Computed values

Compound; Case; Method; Remark; Result
bare rutile SnO2(110); ordered monolayer of the carboxylic acid C5H10O2 (R-COOH → RCOO* + H*, R = butyl, H* on a surface anion); rev-vdW-DF2; "not checked against measurements; sensitive to the slab's thickness; a small difference, which magnifies errors"; energy change per molecule added on taking the packing density from 2.33 to 3.11 per nm² (negative if energy is released) -2.1 eV
OH-terminated amorphous SiO₂ (4.1 OH nm⁻²); reaction O-H* + SiMe(NMe2)3 → O-SiMe(NMe2)2* + HNMe2 (first ligand exchange), slab area 1.45 nm² per cell; rev-vdW-DF2//r²SCAN+rVV10; "r2SCAN+rVV10 missed its lab check on barriers; one patch of a glass that a learned potential made"; "E(TS) − E(adsorbed reactants) 0.83 eV; barrier height measured from the separated reactants -0.46 eV; transition-state energy relative to the adsorbed products 1.39 eV; overall barrier height including desorption, max(Ej − Ei) over all states i and later states j 0.83 eV"
lone Ge ad-atom on Ta(110); -; RPBE; the same calculation in r2SCAN+rVV10 missed its lab check on barriers; minimum activation energy for surface diffusion by hopping 0.566 eV
amorphous In-Ga-Zn oxide (In:Ga:Zn = 2:1:3); "O atom (neighbours Ga at 1.87 Å (which has 4 O), Zn at 2.00 Å (4 O), Zn at 2.01 Å (4 O), In at 2.23 Å (3 O); 3.14 Å from the defect) at an O vacancy holding one H (charge -1; as H on metal; the missing O was bonded to 2 In and 2 Zn; nearest metals Zn at 1.8 Å, Zn at 1.9 Å, In at 2.4 Å, In at 3.1 Å and Zn at 3.5 Å)"; DFT (r2SCAN); "such values missed their lab check; a learned potential made the glass; the structure isn't a minimum in HSE06; it may ionize in a larger cell; metals trap two of the electrons, and in HSE06 such forms are almost never as stable as charge +1"; "electric quadrupole coupling constant C_Q of the O-17 nucleus -2.26 MHz; ηQ 0.62"
reaction Cu(dmap)2(g) → Cu(s) + Hdmap(g) + CH3N(CH3)CH2C(CH3)O(g); Hdmap: 1-dimethylamino-2-propanol, dmap: 1-dimethylamino-2-propoxide; ωB97M(2) with measured sublimation enthalpies; the same calculation in ωB97M-V missed its lab check; ΔH_298K for the reaction -0.42 eV
hydroxylated m-HfO₂(1̄11) surface (OH coverage: 2.3 nm⁻² terminal, 2.3 nm⁻² bridging); "band of the bend of CH bonded to two C and Ru (mixed with the C-C stretch of CH bonded to two C and Ru; the 3rd highest in wavenumber of 6 such; 2 modes per cell) at the reacting site after the step O-H* + RuCp2 → O-Ru(C5H5)* + CpH, supercell cross-section 1.3 nm²"; DFT (PBEsol); "such values missed their lab check in r2SCAN+rVV10; the product may have lower forms"; intensity-weighted average harmonic wavenumber 1038 1/cm
bilayer of WSiGeN4 (N-Si-N-W-N-Ge-N from the bottom) on MoSi2N4 sliding from AbBcBbA BaAcAaB to AbBcBbA CbBaBbC stacking; site order bottom to top, uppercase = anion, coherently strained layers; DFT-LDA; not checked against measurements; "lattice parameter 2.905 Å; shift in the vacuum electrostatic potential step, Δ(V_above − V_below) 0.3 mV; 2D ferroelectric polarization (half the magnitude of the out-of-plane dipole change per area on switching) 0.001 pC/m; sliding barrier (out of AbBcBbA BaAcAaB stacking) 44.84 meV per unit cell; sliding barrier per area (out of AbBcBbA BaAcAaB stacking) 6.136 meV/Å²; sliding barrier (out of AbBcBbA CbBaBbC stacking) 0.20 meV per unit cell"
amorphous mixed oxide of indium, gallium and zinc in the atomic proportions 3:2:1; In atom (bonded to 6 O at 2.15 to 2.36 Å), melt-quench model no. 8, without defects; LAK on r²SCAN geometries; "such values missed their lab check, which had only other elements; a learned potential made the glass"; ¹¹⁵In quadrupolar coupling constant C_Q -239 MHz
reaction Ru(hfac)2(CO)2(g) + 11 Zn(C2H5)2(g) → Ru(s) + 11 Zn(g) + 25 C2H4(g) + 6 CO(g) + 12 HF(g); hfac: hexafluoroacetylacetonate; RPBE//rev-vdW-DF2; this method missed its lab check, putting depositions too far uphill; "electronic energy of reaction 16.76 eV; free energy of reaction, ΔGr, at 200 °C and a partial pressure of 1 bar for each gas -13.24 eV; free energy of reaction, ΔGr, at 300 °C and a partial pressure of 1 bar for each gas -19.02 eV; free energy of reaction, ΔGr, at 400 °C and a partial pressure of 1 bar for each gas -24.75 eV"
a Si vacancy near the interface of SiO2 on 4H-SiC(1-100); 2.8 Å into the 4H-SiC from interface 1, at a site bonded to 4 C; hybrid DFT (HSE06); "one site in one model; a metastable level; the defect moves or rebonds away from this site; this method missed its lab check"; "E(+1/0) − EV in terms of the 4H-SiC valence band edge 2.07 eV; ε(+1/0) relative to the conduction band minimum of 4H-SiC, measured downward 1.07 eV; thermodynamic charge-state transition energy (+1/0) measured from the valence band top of amorphous SiO₂ 4.22 eV; trap level (+1/0) below EC of a-SiO₂ 3.25 eV; E(0/-1) − EV in terms of the 4H-SiC valence band edge 1.93 eV; ε(0/-1) relative to the conduction band minimum of 4H-SiC, measured downward 1.21 eV"
Al₀.₇₅Sc₀.₂₅N:P (wurtzite, 2.08% of anion sites substituted); zero stress, one Al₃₆Sc₁₂PN₄₇ SQS supercell, coherent switching path through the planar layered-hexagonal structure; HSE06 on r²SCAN+rVV10 geometries; not checked against measurements; ΔEsw (switching barrier) 152.3 meV per formula unit
β-silicon nitride; iridium-on-silicon substitution, charge 0, spin 1/2, about Cs symmetry, nucleus: Si with 4 N at 1.69 to 1.74 Å, 3.13 Å from the atom with the most spin, mean of 2 alike; DD-PBE0 on HSE06 geometries; -; site spin magnetisation (Voronoi-cell integration) 0.012 electrons
O-site C with added F close to the a-HfO₂/a-InGaZnO₄ interface; within non-crystalline InGaZnO₄, 6.1 Å from interface no. 1; TASK; "one site in one model; shallow levels aren't counted; includes a wider rearrangement of the stack"; stable charge state q for any EF in the a-InGaZnO₄ gap 5 e
yttrium and niobium co-doped ZrO₂, monoclinic P21/c polymorph, 6.25% and 6.25% of cation sites respectively; on a (001) polar-phase template at +2% epitaxial strain, in its own energetically favored orientation, one Zr₂₈Y₂Nb₂O₆₄ quasirandom configuration; r²SCAN+rVV10; not checked against measurements; calculated Eg (counting any defect levels) 3.50 eV
H elimination from adsorbed cyclo[CH₂CH₂CH₂CH₂CH] to cyclo[CH₂CH₂CH₂CHCH]* and H* on the η2-CuAl(001) surface terminated by both Al and Cu (axes b < c < a); -; rev-vdW-DF2; -; "stretched C-H bond length in the TS geometry (bond breaking) 1.96 Å; modulus of the imaginary harmonic frequency of the transition structure on a rigid slab 273 1/cm; net Bader charge on the adsorbate in the activated complex -0.81 e; ZPE correction to the forward barrier -0.13 eV"
hydroxylated (1̄11) face of monoclinic-phase ZrO₂ bearing 4.5 bridging OH groups per square nanometer; C atom (bonded to 2 H, N and C) of intact adsorbed (3-aminopropyl)triethoxysilane, surface coverage 0.75 nm⁻²; r²SCAN ΔSCF on r²SCAN+rVV10 geometries; "not checked against measurements; a bond of the surface opens"; "core-level C 1s binding-energy shift (relative to C bonded to 2 H, N and C in gaseous APTES) -0.36 eV; initial-state part of the C 1s shift (relative to C bonded to 2 H, N and C in gaseous APTES) 0.81 eV; final-state (screening) part of the C 1s shift (relative to C bonded to 2 H, N and C in gaseous APTES) -1.17 eV"